Q: What does r2SCAN+rVV10 give for Ni(001)/thortveitite-structured Sc2Si2O7(111)?
A: The interfacial distance is 1.45 Å.

Q: What does r2SCAN+rVV10 with HSE06 band edges give for Pt(001)/A-type sesquioxide-structured La2O3(0001)?
A: The electron injection barrier is 2.98 eV.